Calculated properties

Compound, Space group, Case, Method, Result
lanthanum palladium nickel antimonide LaPdNiSb2, P4/nmm, "neutral V_Ni, periodic cell with 30 atoms", HSE06, mean density of states in a window of roughly ±0.4 eV centred on EF 0.352 states/eV per atom
strontium nickel phosphide SrNi2P2, I4/mmm, "(100)-oriented surface, 7.8 Å thick", r2SCAN, mean density of states in a window of roughly ±0.2 eV centred on EF 0.559 states/eV per atom
Ba-Sr-Ca compound BaSr4Ca, P4/mmm, "(101)-oriented surface, 13.3 Å thick", BEEF-vdW, mean density of states in a window of roughly ±0.2 eV centred on EF 1.505 states/eV per atom
calcium rhodium silicide CaRhSi, P4/nmm, "Ni_Si, 1 of 8 replaced", HSE06, substitution energy E_sub 1.89 eV